First-principles data

NbNi (P4/nmm), at 7.5 GPa
functional: DFT-LDA
electronic DOS in a window of about ±0.2 eV centered on the Fermi energy: 0.734 states/eV per atom
Fermi-surface average of v_F: 3.649 10⁵ m/s

Cu6TaNbTe8 (P-42m, tetragonal), +1.6% biaxial strain in the (110) plane
functional: GGA-PBEsol
a: 5.880 Å
lattice parameter c: 11.90 Å
theoretical density: 6.764 g/cm3
average distance from each atom to its closest neighbor: 2.591 Å
shortest Nb–X distance (X in the first shell): 2.641 Å
distance from Nb to its farthest first-shell neighbor: 2.983 Å